Calculated properties

Within PBEsol+D3(BJ), Ga6P5As (Pmm2) ((100) plane strained biaxially by +1.6%, remaining dimensions unchanged) is found to have a strain energy of 6.563 meV/atom and an average in-plane normal stress (+ tensile, − compressive) of 3.209 GPa.